DFT results

[rVV10] C18H10Cl2O2S2 [P-1, no. 2], -1.5% axial strain in the [100] direction: energy relative to the unstrained cell = 0.165 meV/atom, uniaxial stress, positive in tension = -0.219 GPa